We ran DFT (PBEsol) on Hg2Cd4Se5S (P3m1, trigonal) (remark: doubtful: the k-mesh, or the interpolation on it, may be too coarse) and found that its Hill shear modulus is 13.97 GPa, its aggregate Young's modulus Y (VRH) is 38.54 GPa, its C11 is 75.73 GPa, its C12 is 45.54 GPa, its Hill-averaged Poisson ratio is 0.379 and its v_L (polycrystal) is 3.357 km s⁻¹.
We ran DFT (PBE) on a neutral Fe-on-Co antisite in CoFeSi4 (R-3m, rhombohedral) (24-atom simulation cell) and found that its density of electronic states g(E) within roughly 0.4 eV on either side of the Fermi level is 0.634 states/eV per atom.
When a neutral Ge vacancy in chalcopyrite zinc germanium arsenide (I-42d, tetragonal) (relative to the pure elements, supercell of 32 atoms) is calculated with DFT (PBEsol), the defect formation enthalpy ΔH_f is 2.89 eV.
We ran DFT (PBEsol) on B8 aluminum arsenide and found that its density of electronic states g(E) within roughly 0.4 eV on either side of the Fermi level is 0.211 states/eV per atom.